NaZnSeH (R-3m), (11-20) in-plane biaxial strain of +1.5%; DFT-r2SCAN; energy relative to the unstrained cell: 1.729 meV/atom; mean in-plane stress, positive in tension: 0.992 GPa